First-principles data

* monoclinic ZrO2 [P21/c], S on O's site, on the O site with 3 Zr neighbours at a mean 2.09 Å, net spin 1 μB at charge +3 and 0 μB at charge +2, in a metastable form at charge +2: HSE06 (remark: it has rearranged away from the named sites; one charge is never the lowest (negative U); such values missed their lab check) 0 K emission peak width (FWHM) for capture of a CBM electron by the +3 charge state 0.55 eV
* monoclinic hafnium oxide, Br on the O site (BrO), O site with 3 Hf ligands, mean bond length 2.08 Å, net spin moment 0 μB when the charge is +3 and 1 μB when it is +2: HSE06 (remark: it has rearranged away from the named sites; a lower electronic state was found; one charge is never the lowest (negative U); such values missed their lab check) 0 K emission peak width (FWHM) for capture of a CBM electron by the +3 charge state 0.69 eV
* wurtzite GaN [P63mc], As on N's site next to a vacancy of Ga, net spin 0 μB at charge -1 and 1 μB at charge -2: DD-r2SCAN (remark: the same atoms are lower as another defect; a lower electronic state was found; one charge is never the lowest (negative U); such values missed their lab check) emission FWHM at 0 K for hole capture in charge state -2 0.35 eV
* silicon (Si), As-vacancy complex (VSi–AsSi), μ_tot(q = 0) = 1 μB, μ_tot(q = -1) = 0 μB: HISS (remark: the spin is unsure; such values missed their lab check) emission FWHM at 0 K for hole capture in charge state -1 0.10 eV